DFT results

[PBEsol on HSE06 geometries] diamond (C), Be_C–Si_C pair, charge -1, spin 1/2, about C3v symmetry, nucleus: C with 4 C at 1.52 to 1.55 Å, 2.66 Å from the atom with the most spin, mean of 3 alike: isotropic ¹³C hyperfine coupling a = 8.92 MHz, axial ¹³C hyperfine coupling b (A∥ = a + 2b) = 1.78 MHz, net spin on the atom (in its Voronoi cell) = 0.013 electrons